| Compound | System | Method | Remark | Average interatomic distance in the bonds that stretch [Å] |
|---|---|---|---|---|
| Si(001)-2×1 with adsorbed H on all spectator sites | band of the antisymmetric Si-H stretch of SiH2 bonded to Ge and Si (one mode per cell) at the reacting site after the step Si2H6(g) → Si2H5* + H* (at the two atoms of one dimer (bare Si and bare Ge)), 2.4 nm² cell | GGA-PBEsol | the product may have lower forms | 1.501 |
| α-cristobalite SiO₂(101) with a surface OCH₃ density of 4.9 nm⁻² | band of the antisymmetric C-H stretch of CH3 bonded to O (16 modes per cell), 1.6 nm² cell | GGA-PBEsol | - | 1.104 |
| β-Si₃N₄(0001) surface terminated with 6.0 NH₂ and 6.0 NH per nm² | band of the symmetric N-H stretch of weakly hydrogen-bonded NH2 bonded to Si (4 modes per cell) at the reacting site before the step N-H* + Hf(MeCp)2Me(OMe) → N-Hf(MeCp)2(OMe)* + CH4, 1.5 nm² cell | rev-vdW-DF2 | - | 1.021 |
| hydroxylated alpha-Al₂O₃ (0001) carrying 15.3 × 10¹⁴ bridging OH/cm² | band of the antisymmetric Mo-O stretch of O bonded to two Al and Mo (mixed with the bend of OH bonded to two Al; skeletal bend at Al bonded to six O; one mode per cell) at the reacting site after the step O-H* + O-MoF5* → (O)2MoF4* + HF (earlier: MoF6 binds at O-H and loses F as HF), 1.4 nm² cell | rev-vdW-DF2 | the product may have lower forms | 1.858 |
| bare (1̄11) surface of monoclinic HfO₂ | band of the symmetric Si-C stretch of CH3 bonded to Si (one mode per cell) at the reacting site after the step SiMe3(NMe2) → SiMe3* + NMe2*, 1.3 nm² cell | GGA-PBEsol | the product may have lower forms | 1.871 |